Computed values

At the GGA-PBE level, AsNbPTa (space group Pmm2) (1/1 SL) shows a mean distance from Ta to its 6 nearest neighbours of 2.589 Å.
At the GGA-PBEsol level, M'-yttrium tantalate (space group P2/c) shows a mean distance from Ta to its 6 nearest neighbours of 2.018 Å.
At the r²SCAN level, C2N2NbTaW2 (space group Pm) (2/2 SL) shows a mean distance from Ta to its 6 nearest neighbours of 2.215 Å and a mean distance from Nb to its 6 nearest neighbours of 2.235 Å.
At the GGA-PBE level, N2NbTa (space group Pmm2) (4/4 SL) shows a mean distance from Ta to its 6 nearest neighbours of 2.236 Å.